Calculated properties

At the PET-OMat-S (machine-learned potential) level, the (100) facet of CoCu$_{2}$ [I4/mmm] (3.7 Å thin film) shows a specific surface energy of 1.92 J m⁻².
According to optB88-vdW, the (11-20) facet of Hf$_{2}$Ti$_{2}$CN$_{3}$ [R-3m] (6.3 Å thin film) has a WF of 3.73 eV.
According to r2SCAN+D3(BJ), the (010) facet of YIn$_{2}$GaN$_{4}$ [Cm] (7.1 Å thin film) has a specific surface energy of 1.44 J m⁻².
According to GGA-PBE, the (11-20) surface of MgSiN2 [R3m] (6.2 Å film) has an IP of 4.94 eV.
At the LDA level, HfTiSe$_{2}$Te$_{2}$ [Pm] shows a DOS within ~0.2 eV of E$_{F}$ of 0.339 states/eV per atom.
According to PBE+D3(BJ), a nanosheet of Ti$_{2}$Te$_{2}$P [R-3m] (1 monolayer) has a heat of formation of -0.87 eV/atom.
At the PBE+D3 level, a neutral Cs interstitial in CsGaS2-mC16 [C2/c] (32-atom cell, from the pure elements) (remark: doubtful: it includes the strain energy of another functional's geometry) shows an E$_{form}$ of 0.92 eV.
At the PET-OMAD-S (machine-learned potential) level, the (010) facet of HfTi$_{2}$Si$_{3}$C$_{6}$ [Cm] (4.8 Å thin film) shows a specific surface energy of 2.01 J m⁻².
According to GGA-PBE, a Pb dopant on a Ta site (site 2 of 2) in Hf$_{2}$Ta$_{2}$NbC$_{5}$ [Cm] (1 out of 6) (remark: doubtful: it relaxed to a cell whose proportions differ from the given one's by over 8%) has a DOS within ~0.4 eV of E$_{F}$ of 0.271 states/eV per atom.
At the GGA-PBE level, the (001) surface of FeCo4 [Immm] (18.9 Å film) shows a WF of 4.43 eV.
At the r2SCAN+D3(BJ) level, K$_{4}$SbP$_{2}$ [Cmcm] shows a DOS within ~0.4 eV of E$_{F}$ of 0.240 states/eV per atom.
At the GGA-PBEsol level, a sheet of Mo4TeSeS6 (remark: doubtful) shows an IP of 5.39 eV.
Experiment gives Ge (Fd-3m) a bulk modulus of 77 GPa (experimental reference value). According to LDA, diamond-cubic Ge [Fd-3m] has a B$_{0}$ of 74 GPa.
At the HSE03 level, ordered Hf$_{0.25}$Ti$_{0.75}$O$_{2}$ [Cm] shows a calculated widest gap in the density of states around E$_{F}$ of 3.586 eV and a calculated energy separation between the highest filled and lowest empty states of 3.586 eV.
According to SevenNet-l3i5 (machine-learned potential), a sheet of Sn3S3TeSe2 has a heat of formation of -0.31 eV/atom.
According to MACE-MPA-0 (machine-learned potential), ZrTa$_{4}$C$_{5}$ [Immm] has a B$_{0}$ of 360 GPa.